Calculated properties

r²SCAN run on PtGa2GeS4 (P1) finished: modulus of elasticity in shear = 47 GPa, modulus of elasticity = 116 GPa
r²SCAN run on Au4Pt2Ge (I4/mmm, No. 139) finished: E_f = -0.06 eV atom⁻¹